DFT results

At the r2SCAN level, GaP (F-43m) at a substitutional Si doping level of 3.9×10²⁰ cm⁻³ (P-site dopant fraction x = 1.56%) (periodic array of neutral dopants, at the undoped r2SCAN lattice, no spin-orbit coupling) (remark: not checked against measurements) shows a calculated intrinsic band gap of the host material of 1.851 eV.
At the LAK on r²SCAN geometries level, anatase-phase TiO₂ (space group I41/amd) with 0.781% of the O atoms replaced by H (4.6×10²⁰ cm⁻³) (periodic array of neutral dopants, at the undoped r2SCAN lattice, no spin-orbit coupling) (remark: not checked against measurements) shows a calculated intrinsic band gap of the host material of 2.740 eV.
According to LAK on r²SCAN geometries, cubic SrTiO₃ (Pm-3m) with Mo at 6.25% of the Ti positions and a dopant density of 1.0 × 10²¹ /cm³ (periodic array of neutral dopants, at the undoped r2SCAN lattice, site symmetry m-3m, no spin-orbit coupling) (remark: not checked against measurements) has a calculated intrinsic band gap of the host material of 2.494 eV.
At the LAK on r²SCAN geometries level, GaSb (F-43m) at a substitutional Te doping level of 2.7×10²⁰ cm⁻³ (Sb-site dopant fraction x = 1.56%) (periodic array of neutral dopants, at the undoped r2SCAN+rVV10 lattice, no spin-orbit coupling) (remark: not checked against measurements) shows a calculated intrinsic band gap of the host material of 0.761 eV.
At the TASK on r²SCAN geometries level, Br-substituted In₂O₃ (Ia-3, 2.08% of O atoms replaced, dopant density 9.5×10²⁰ cm⁻³) (periodic array of neutral dopants, at the undoped r2SCAN lattice, no spin-orbit coupling) (remark: not checked against measurements) shows a calculated intrinsic band gap of the host material of 2.672 eV.
According to HSE06 on r²SCAN geometries, Zn2SnO4 (P4122) with Sb on 12.5% of the Zn sites (3.1×10²¹ cm⁻³) (periodic array of neutral dopants, site beside 4 O, at the undoped r2SCAN lattice, site symmetry 2, no spin-orbit coupling) (remark: not checked against measurements) has a calculated intrinsic band gap of the host material of 3.228 eV.
At the TASK on r²SCAN geometries level, bulk BP (F-43m) in which Cd substitutes for 6.25% of the B (N_Cd = 2.7×10²¹ cm⁻³) (periodic array of neutral dopants, at the undoped r2SCAN lattice, no spin-orbit coupling) (remark: not checked against measurements) shows a calculated intrinsic band gap of the host material of 1.479 eV.
At the TASK on r²SCAN geometries level, InAlP2 (P-4m2) with Zn on 3.12% of the In sites (3.4×10²⁰ cm⁻³) (ordered alloy, periodic array of neutral dopants, at the undoped r2SCAN lattice, no spin-orbit coupling) (remark: not checked against measurements; the band edge that is followed isn't the host's outermost in this method) shows a calculated intrinsic band gap of the host material of 2.574 eV.